Computed values

* monoclinic ScIn<sub>31</sub>Te<sub>32</sub>S<sub>16</sub> (Cm): HSEsol magnetization M 0.00 Bohr magnetons per atom
* K2ZrTe3 (P21/c): r²SCAN magnetization M 0.00 Bohr magnetons per atom
* ThCr2Si2-type ScCo<sub>2</sub>Si<sub>2</sub>: r²SCAN magnetization M 0.00 Bohr magnetons per atom
* Zn<sub>2</sub>SiO<sub>4</sub>-II: r2SCAN+rVV10 magnetization M 0.00 Bohr magnetons per atom
* monoclinic Ca<sub>2</sub>Pd<sub>2</sub>Sb (C2/c): r²SCAN magnetization M 0.00 Bohr magnetons per atom
* Sc16PdCu32Ga15 (Im-3m): r²SCAN magnetization M 0.00 Bohr magnetons per atom
* Sc5Te8 (C2/m): r2SCAN+rVV10 magnetization M 0.00 Bohr magnetons per atom
* V2Ru3Be (P-3m1): r²SCAN magnetization M 0.00 Bohr magnetons per atom
* Zn5In2S8 (I-4m2): r²SCAN magnetization M 0.00 Bohr magnetons per atom
* Li4TaNb3O12 (R3): HSE06 magnetization M 0.00 Bohr magnetons per atom
* monoclinic Ti<sub>7</sub>Sn<sub>4</sub> (C2/m): r2SCAN+rVV10 (remark: the magnetic order is undecided) magnetization M 0.10 Bohr magnetons per atom
* tetragonal In<sub>2</sub>Se<sub>2</sub>S (I4<sub>1</sub>md): HSEsol magnetization M 0.00 Bohr magnetons per atom